Computed values

the Σ83 (735)[11-2] symmetric tilt grain boundary in diamond-cubic C
functional: DFT (PBEsol)
remark: from thin grains and few k-points, so it can be tenths of an eV off
E$_{HOMO}$ − E$_{VBM}$,bulk: -0.22 eV
lowest empty level relative to the bulk CBM: -0.07 eV

the (012) twin boundary in monoclinic HfO2
functional: r2SCAN meta-GGA
remark: from thin grains and few k-points, so it can be tenths of an eV off; a lower structure may exist; may depend on the cell's size; the boundary is a wide layer
E$_{HOMO}$ − E$_{VBM}$,bulk: -0.12 eV
lowest empty level relative to the bulk CBM: -0.08 eV

Σ51 (551)[1-10] symmetric tilt grain boundary in rock-salt MgO
functional: DFT (PBEsol)
remark: from thin grains and few k-points, so it can be tenths of an eV off; a lower structure may exist
E$_{HOMO}$ − E$_{VBM}$,bulk: 0.11 eV
lowest empty level relative to the bulk CBM: -1.19 eV